{"formula": "V2GeN", "sg": "P6_3/mmc, no. 194", "case": "at the lattice parameters of Ti2GeN", "xc": "PBEsol", "lowest Γ-point phonon frequency excluding acoustic modes (imaginary reported as negative) [1/cm]": 60.34}
{"formula": "V2Pd", "sg": "P4/nmm, no. 129", "case": "at a pressure of 2 GPa", "xc": "HSE12s", "lowest Γ-point phonon frequency excluding acoustic modes (imaginary reported as negative) [1/cm]": -26.58}
{"formula": "cassiterite (tin dioxide)", "case": "-0.8% axial strain in the [110] direction", "xc": "r2SCAN", "lowest Γ-point phonon frequency excluding acoustic modes (imaginary reported as negative) [1/cm]": 114.8}
{"formula": "ordered Cd0.5Hg0.5S", "sg": "I-42d, no. 122", "case": "+1% (100) biaxial strain", "xc": "Stillinger-Weber (force field)", "lowest Γ-point phonon frequency excluding acoustic modes (imaginary reported as negative) [1/cm]": 88.36}